Calculated properties

Nb6PtAl (space group Pm-3) was studied in DFT-r2SCAN, where its net magnetization equals 0.068 T and its spin polarization P at the Fermi energy equals 20 %.

Hg (space group R-3m) was studied in DFT-r2SCAN, where its width of the hyperbolic region equals 0.00 eV and its mean imaginary part of the interband dielectric function from 800 to 2500 nm equals 2.1.

Within DFT-r2SCAN, 193Ir Mössbauer spectroscopy of SrIr4Ge6 (space group I-42m) is found to have an isomer shift (IS) at the Ir site relative to Ir metal of -0.31 mm/s.

Ba2Pd4Zn3In (space group P-4m2) was studied in DFT-r2SCAN, where its electric field gradient (EFG) Vzz at barium nuclei equals 1.40 ×10²¹ V/m², its ηQ(Ba) equals 0.21, its abs(CQ) for Ba equals 8.00 MHz, its frequency of the uppermost Ba NQR line equals 4.03 MHz, its electric field gradient (EFG) Vzz at indium nuclei equals -1.46 ×10²¹ V/m² and its ηQ(In) equals 0.00.

Y2MnAuC (space group P4/mmm) was studied in DFT-r2SCAN, where its shortest Mn–C bond length equals 1.96 angstrom, its shortest Y–C bond length equals 2.47 angstrom and its shortest Y–Au bond length equals 3.15 angstrom.

Li8N2Te (space group I41md) was studied in DFT-r2SCAN, where its effective hole mass parallel to the ab plane equals 3.1 mₑ and its mh* along c equals 2.7 mₑ.

Within r²SCAN+rVV10, Tl4Ca3Cl10 (space group I4/mmm) is found to have an E above hull of 57 meV per atom, an E_coh per atom of 3.74 eV/atom, a crystal density of 4.18 g/cm3 and a ΔHf (incl. SOC) of -1.973 eV/atom.

Sr2RhIrO6 (space group C2/m) was studied in DFT-r2SCAN, where its modulus of elasticity in shear equals 85.3 GPa, its tensile modulus equals 219 GPa, its negative ratio of transverse to axial strain equals 0.28, its crystal density equals 7.70 g/cm3, its bulk modulus (K) equals 164 GPa and its elastic anisotropy index Aᵁ equals 0.52.

La4IrPTe2 (space group P2/m) was studied in r²SCAN+rVV10, where its electronic density of states at the Fermi level N(EF) equals 0.74 per eV per atom.

Within DFT-HSE06, KSrMoF6 (space group P-31c) is found to have a calculated energy band gap of 4.33 eV.

Within r²SCAN+rVV10, RbLuSe4 (space group P4/nbm) is found to have an E above hull of 8 meV per atom, an E_coh per atom of 4.01 eV/atom and a crystal density of 5.93 g/cm3.

Within r²SCAN+rVV10, GeTeSe (space group P2_1/m) is found to have a reflectivity (450 nm) of 43 %, a reflectivity (550 nm) of 46 %, a reflectivity (633 nm) of 52 % and a reflectivity (650 nm) of 52 %.

La5ScAg6 (space group Immm) was studied in DFT-r2SCAN, where its unscreened Drude plasma frequency ħω_p equals 3.27 eV, its minimum Drude plasma frequency over polarization directions equals 3.20 eV, its lowest plasmon energy equals 10.77 eV, its plasmonic FOM (−Re ε/Im ε) at 633 nm equals 0.34, its percentage of solar radiation absorbed by an opaque slab equals 40 % and its visible light transmittance of a 10 nm film equals 36 %.

Within DFT-r2SCAN, Ca2LaMg2In2 (space group R-3m) is found to have a Ca atomic magnetic moment μ(Ca) of 0.06 μB and a La atomic magnetic moment μ(La) of 0.14 μB.

HfZrPd4Al2 (space group P-6m2) was studied in DFT-r2SCAN, where its ωp equals 4.49 eV, its r.m.s. Fermi speed equals 4.46 ×10⁵ m/s, its ρ0 × λ equals 12.1 ×10⁻¹⁶ Ω m², its ħω_p,min equals 3.51 eV, its largest principal value of ωp equals 4.90 eV and its resistivity × MFP along the best axis equals 10.4 ×10⁻¹⁶ Ω m².

Within r²SCAN+U, RbNp2F8 (space group C2/m) is found to have a cell volume per atom of 15.8 Å^3/atom.

UMoB4 (space group Cmmm) was studied in DFT-r2SCAN, where its U 6d PDOS at EF (states/eV/U atom) equals 0.19, its U 5f PDOS at EF (states/eV/U atom) equals 1.47, its Mo 4d PDOS at EF (states/eV/Mo atom) equals 0.64 and its B 2p PDOS at EF (states/eV/B atom) equals 0.070.

Within DFT-r2SCAN, La2Nb2N5 (space group C2/m) is found to have an elastic tensor component C44 of 96.3 GPa, an elastic tensor component C55 of 55.8 GPa, an elastic tensor component C66 of 106 GPa, an elastic tensor component C15 of -8.7 GPa, an elastic tensor component C25 of -4.6 GPa and an elastic tensor component C35 of 12.1 GPa.

Within r²SCAN+U+rVV10, Na2MnBr2Cl2 (space group Cmmm) is found to have a cell volume per atom of 25.1 Å^3/atom.

Within r²SCAN+rVV10, Ba2MgCu3Sb4 (space group P-4m2) is found to have a modulus of elasticity in shear of 34.2 GPa, a tensile modulus of 86.3 GPa, a negative ratio of transverse to axial strain of 0.26, a crystal density of 6.60 g/cm3, a bulk modulus (K) of 60.5 GPa and an elastic anisotropy index Aᵁ of 0.27.

MgIr3Al2 (space group P4/mmm) was studied in DFT-r2SCAN, where its reflectivity (450 nm) equals 44 %, its reflectivity (550 nm) equals 45 %, its reflectivity (633 nm) equals 44 % and its reflectivity (650 nm) equals 44 %.

Within DFT-HSE06, Rb2Pu2Br7 (space group Cmmm) is found to have a calculated energy band gap of 0.00 eV.

Within r²SCAN shifted to the HSE06 gap+SOC, half-Heusler ZrPdPb is found to have a zero-frequency electronic refractive index of 4.45, an ion-clamped dielectric constant of 19.8, a n at 589 nm of 5.19, an optical absorption edge at 1 μm⁻¹ (direct transitions only) of 1.10 eV, a calculated blueshift of the absorption onset from the bandgap of 0.61 eV and an optical absorption edge at 10 μm⁻¹ (direct transitions only) of 1.47 eV.

La2PdCu4Ga3 (space group P-4m2) was studied in DFT-r2SCAN, where its E_f equals -0.46 eV/atom.